Computed values

## substitutional hydrogen on an oxygen site (H_O) in amorphous SnO2, averaged across sites
HSE06 (relaxed in HSE06) + transition-state theory with r²SCAN prefactors results
remark: a learned potential made the glass; not checked against measurements; in r2SCAN it would probably ionise first at some sites; leaves out hops that are too fast for the theory, which lowers the mean
log10 of the lowest-barrier hop's rate per second (charge +1, from H on metal to a hydroxyl, at 100 °C): 1.8
log10 of the lowest-barrier hop's rate per second (charge +1, from H on metal to a hydroxyl, at 250 °C): 5.1
log10 of the lowest-barrier hop's rate per second (charge +1, from H on metal to a hydroxyl, at 400 °C): 7.0